PET-MAD-S 1.6+D3(BJ) (machine-learned potential) predicts that tetragonal AgAl2AuS4 (space group I-4, #82) (remark: doubtful: the cell and its end members may not have kept one structure) has a mixing enthalpy with respect to I-42d AgAlS2 and I-42d AuAlS2 of -0.655 meV per atom.